Si(100)-(2×1) with coadsorbed OH and H (one pair per dimer, all OH along one edge of the dimer row), band of the Si-H stretch of SiH bonded to three Si (one mode per cell) at the reacting site after the step O-H* + HfCl4 → O-HfCl3* + HCl, simulation cell of 1.2 nm²; rev-vdW-DF2 (remark: the product may have lower forms); harmonic wavenumber 2114 cm^-1
amorphous SiO2 surface with 4.1 OH groups per nm², band of the Si-H stretch of SiH3 bonded to O (the higher in wavenumber of 2 such; 2 modes per cell) at the reacting site after the step O-H* + SiH3(NiPr2) → O-SiH3* + HNiPr2, simulation cell of 1.5 nm²; PBEsol (remark: such values missed their lab check in r2SCAN+rVV10; one small patch, and a learned potential made the glass; the product may have lower forms); ω_harm (intensity-weighted mean) 2188 cm^-1